diamond-cubic germanium, N–Si complex (N(Ge)–Si(Ge)), at the measured lattice, charge 0, Cs symmetry, local vibrational mode: the highest of 5, shared by the defect's Si and N
functional: DFT (r2SCAN)
wave number within the harmonic approximation: 668 cm-1
harmonic vibrational frequency (64-site supercell, single k-point): 666 cm-1
localised-mode wavenumber in the harmonic approximation for ¹⁵N rather than ¹⁴N on the defect's N site: 651 cm-1
harmonic frequency with the defect's ²⁸Si replaced by ³⁰Si: 663 cm-1